formula, system, functional, remark, closest approach of the molecule's I to any inhibitor H atom [Å], height of the precursor Ti atom above the topmost heavy atom of the undisturbed layer [Å], q_Bader of the adsorbed molecule [e]
a-SiO2 (4.1 OH/nm²), "TiI4 adsorbed on a full inhibitor layer of (dimethylamino)trimethylsilane (bound by SiMe3(NMe2) + H* → SiC3H9* + C2H7N; 2.8 per nm²), 1.45 nm² surface unit cell", r2SCAN+rVV10, one patch of a glass that a learned potential made; the slab has a lower form, 3.20, 2.5, 0.03